r2SCAN+rVV10 predicts that the band of the bend of OH bonded to two Hf (mixed with the bend of OH bonded to three Hf; the 4th highest in wavenumber of 4 such; one mode per cell) at the reacting site after the step O-H* + HfCl4 → O-HfCl3* + HCl on hydroxylated monoclinic HfO₂(001) (bridging OH density 7.6 nm⁻²) (1.1 nm² supercell) (remark: not checked against measurements; the product may have lower forms; less sure, as it couples to atoms that were held) has a per-cell infrared absorption intensity for light polarized normal to the surface of 5.1 km/mol.